First-principles data

We ran DD-r2SCAN on the H–F complex (Hᵢ–F_O) in hafnon (hafnium(IV) silicate) (lowest-energy structure taken separately for each charge) (remark: the pair may not be bound; not checked against measurements) and found that its defect relaxation volume in charge state +2 at E_F = E_VBM is 3.4 Å³, its ΔV_rel (q = +2, E_F = E_C) is 11.2 Å³, its linear strain dependence of the formation energy under in-plane biaxial tension on (001), defect charge +2, Fermi level pinned at the valence band edge is -58 meV/%, its strain sensitivity of the defect formation energy under [100] uniaxial tensile stress, signed minimum over orientations (q = +2, Fermi level at VBM) is -28 meV/% and its upper limit over orientations of the formation energy vs. tensile strain slope, uniaxial stress along [100], charge +2, Fermi energy at the valence band edge is -27 meV/%.
We ran r2SCAN ΔSCF on r2SCAN+rVV10 geometries on a surface O atom (bonded to H and 3 Al; 2.6 Å below the surface's top heavy atom; one of 7 alike) of chlorinated α-Al2O3(0001), with 5.1 terminal Cl and 5.1 bridging OH per nm² (remark: its lab check passed, but had no case like this) and found that its O 1s ionization potential (IP, relative to vacuum, aligned to one experimental line) is 540.58 eV, its O 1s binding energy shift relative to the substrate peak is 2.45 eV, its O 1s BE shift from the substrate line (initial-state part only) is 1.94 eV and its final-state contribution to the O 1s core-level shift relative to the substrate peak is 0.51 eV.
When an O atom (bonded to 1 In, 1 Ga and 2 Zn; to 1 In, 1 Ga and 1 Zn without the defect; 3.58 Å from the defect) at interstitial H (charge +1; as a hydroxyl; nearest metals Zn at 2.5 Å, Zn at 2.5 Å, In at 2.6 Å, In at 2.8 Å and In at 3.1 Å) in InGaZnO₄ in the amorphous state is calculated with r2SCAN meta-GGA (remark: such values missed their lab check; a learned potential made the glass; includes a lasting rearrangement of the glass), the ¹⁷O quadrupolar coupling constant C_Q is -2.81 MHz and the electric field gradient asymmetry parameter is 0.56.
We ran r2SCAN molecular dynamics on one impact of a neutral 25 eV Ar atom on single layer of MoS₂ (incident along the normal, on a line that passes 1.44 Å from S at the top and 1.89 Å from S at the top, slab at 0 K) (remark: not checked against measurements; one trajectory, not a mean) and found that its residual broken-bond count in the slab is 0.00.
We ran r2SCAN ΔSCF on r2SCAN+rVV10 geometries on a surface O atom (bonded to 3 Ru, and to Hf of the adsorbate; 0.1 Å above the adsorbate-free surface's top heavy atom) beside intact adsorbed Hf(OMe)4 on Ru(0001) with a quarter monolayer of atomic oxygen adsorbed at hcp hollows in a (2×2) arrangement (areal coverage of 0.99 per square nanometer) (remark: its lab check passed, but had no case like this) and found that its O 1s core-electron binding energy (CEBE) from E_F on a scale anchored to one measured line is 530.45 eV.
We ran r2SCAN+rVV10 on a Cl atom (in Cl2HMoOS; bonded to Mo; one of 2 alike) of the adsorbed product of the step O-MoOCl3* + H2S → O-MoOCl2(SH)* + HCl (earlier: MoOCl4 binds at O-H and loses Cl as HCl) on α-cristobalite SiO₂(101) with 4.9 Q³ silanols/nm² (areal coverage of 0.61 per square nanometer) (remark: the product may have lower forms) and found that its Cl-Mo bond distance is 2.31 Å and its vertical position with respect to the top non-H surface atom prior to adsorption is 3.1 Å.
We ran HSE06 on r2SCAN geometries on a Ga atom (neighbours O at 1.85, 1.86, 1.86 and 1.87 Å; nearest metal Ga at 3.09 Å; 2.93 Å from the defect) at interstitial H (charge 0; as H on metal; nearest metals Zn at 1.7 Å, Zn at 1.8 Å, Ga at 2.9 Å, Ga at 3.0 Å and In at 3.1 Å) in amorphous In-Ga-Zn oxide (In:Ga:Zn = 1:4:1) (remark: a learned potential made the glass; the structure isn't a minimum in HSE06; this form is never the stable one in HSE06) and found that its s-orbital spin population in the atom's PAW sphere is -0.001 electrons, its on-site p spin magnetisation within the PAW radius is -0.002 electrons and its d component of the site-projected spin magnetisation (PAW sphere) is 0.000 electrons.
We ran r2SCAN+rVV10 on the reaction H2O(g) → OH* + H* (dissociative adsorption) at the two atoms of one dimer (bare Si and bare Si) on 2×1-reconstructed Si(001), otherwise H-terminated (2.36 nm² surface cell) (remark: not checked against measurements) and found that its E_ads of the unreacted molecule (negative = bound) is -0.78 eV and its reaction energy relative to the separated reactants is -2.81 eV.
When the initial uptake of HfCl4 after the inhibitor 3-hexyne (100 Pa; a layer with a one-molecule gap in each cell wherever it stays) on bare Cu(111) against β-Si₃N₄(0001) with OH and NH densities of 6.0 and 6.0 nm⁻² (precursor partial pressure 10 Pa) is calculated with transition-state theory on optB88-vdW//r2SCAN+rVV10 (no better than guessing on published processes) (remark: r2SCAN+rVV10 missed its lab check on sticking probabilities; first steps on ideal surfaces, not a film's selectivity; the limits are for a further step that takes 1 s or no time; the slab has a lower form; this approach missed its lab check on selectivity; uptake on hydroxylated Si3N4 may be too low), the lower bound of log10 of the Cu(111)-to-hydroxylated-Si₃N₄ uptake-rate ratio at 150 °C is -8.1, the lower bound of log10 of the Cu(111)-to-hydroxylated-Si₃N₄ uptake-rate ratio at 250 °C is -9.6, the lower bound of log10 of the Cu(111)-to-hydroxylated-Si₃N₄ uptake-rate ratio at 350 °C is -4.6, the upper bound of log10 of the Cu(111)-to-hydroxylated-Si₃N₄ uptake-rate ratio at 150 °C is 6.5, the upper bound of log10 of the Cu(111)-to-hydroxylated-Si₃N₄ uptake-rate ratio at 250 °C is 6.2 and the upper bound of log10 of the Cu(111)-to-hydroxylated-Si₃N₄ uptake-rate ratio at 350 °C is 6.0.
We ran PBEsol + Boltzmann transport with a constant mean free path on B1 niobium(IV) carbide (geometry optimized at the r²SCAN level) (remark: the same calculation in r2SCAN missed its lab check) and found that its apparent carrier concentration from the magnitude of the mean Hall coefficient at 295 K is 7.15 ×10²² cm⁻³ and its μ_Hall/ℓ (T = 295 K, MFP ℓ in nm) is 1.22 cm² V⁻¹ s⁻¹.
We ran harmonic transition-state theory on rev-vdW-DF2 on the reaction Ti(N(CH3)2)3(Cp)* → Ti(N(CH3)2)3* + (Cp)* on Al-terminated Al3Ti(110) (remark: this method missed its lab check on barriers; the barrier may be too low, as DFT didn't follow the whole path; DFT didn't follow the whole path) and found that its lg(k_fwd/s⁻¹) at 200 °C is 1.8, its lg(k_fwd/s⁻¹) at 300 °C is 3.8, its lg(k_fwd/s⁻¹) at 400 °C is 5.3, its log10 of the backward rate constant in site⁻¹ s⁻¹ at 300 °C and unit coverages is -5.1 and its log10 of the probability of reaction per surface impingement from the gas at 300 °C is -7.5.
When an O atom (bonded to 1 In and 3 Zn at 1.97 to 2.21 Å) in amorphous indium zinc oxide with an atomic In:Zn ratio of 1:3 (pristine structure from quench run 1) is calculated with r2SCAN with semicore states (remark: such values missed their lab check; a learned potential made the glass), the ¹⁷O quadrupolar coupling constant C_Q is 3.15 MHz.